* Ca3Fe3N5 (space group P-1): r2SCAN shifted to the HSE06 gap principal refractive index at 589 nm (41° from b) 3.21, principal refractive index at 589 nm (49° from b) 3.32, n(589 nm) at 30° from c 3.66